Computed values

According to rev-vdW-DF2, vacancy–substitutional complex V_Se–Cr_Mo in a freestanding 2H-MoSe2 sheet (remark: its spin or shape changed in this method; such values missed their lab check) has an E(+/0) - E_VBM of -0.10 eV, an E_CBM - E(+/0) of 1.59 eV, an ε(+1/0) − E_vac of -5.63 eV, an E(0/−) - E_VBM of 0.66 eV, an E_CBM - E(0/−) of 0.83 eV and an ε(0/-1) − E_vac of -4.87 eV.